Simulation summary

monoclinic BO5SbZn (C2/c) by DFT (r2SCAN) -> Bader partial charge averaged over Zn sites 1.40 e, Bader partial charge averaged over Sb sites 3.16 e, Bader partial charge averaged over B sites 2.44 e, Bader partial charge averaged over O sites -1.40 e
monoclinic CuN2Sr8 (C2/m) by r²SCAN+rVV10 (remark: metallic, and in good metals electrons carry most of the heat) -> Pugh's ductility index (B/G) 3.10, speed of sound (longitudinal) 2.43 km/s, shear-wave speed c_s 1.16 km/s, mean sound velocity v_m 1.30 km/s, Debye temperature T_D 111 K, minimum lattice thermal conductivity 0.22 W/(m K)
monoclinic Ag2Cr2O7 (C2/m) by DFT (r2SCAN) -> m_e* 2.30 m_0
TaRu5 (Cmmm) by DFT (r2SCAN) -> mean atomic volume 14.3 Å³/atom
orthorhombic IrRh5V2 (Amm2) by DFT (r2SCAN) -> volume-normalised absorption cross-section of a small spherical particle in water over 400–700 nm 5.3 μm²/μm³, volume-normalised absorption cross-section of a small spherical particle in water over 700–1350 nm 2.0 μm²/μm³
trigonal ClReTh (P-3m1) by r²SCAN+rVV10 -> calculated band-gap energy (incl. SOC) 0.00 eV
tetragonal CrO4Tb (I4_1/a) by r²SCAN+U -> mean local plus induced spin moment per Cr atom 1 Bohr magnetons
monoclinic CsF6Rb2Y (C2/m) by DFT (r2SCAN) -> Cs 5p PDOS per atom integrated over occupied states 5.9, mean energy of the filled cesium 5p states measured from the valence band edge -4.44 eV, Rb 4p PDOS per atom integrated over occupied states 6.0, mean energy of the filled rubidium 4p states measured from the valence band edge -7.11 eV, Y 4d PDOS per atom integrated over occupied states 1.0, mean energy of the filled yttrium 4d states measured from the valence band edge -1.23 eV